{"compound": "bixbyite diindium trioxide", "space_group": "Ia-3, cubic", "system": "Rh dopant on an In site (RhIn), S6 site of the In sublattice, no net charge", "method": "DFT (PBEsol)", "distance between Rh and its 6 nearest O neighbours [Å]": 2.06, "stretching force constant between rhodium and each of its 6 nearest oxygen atoms [eV/Å²]": 6.2}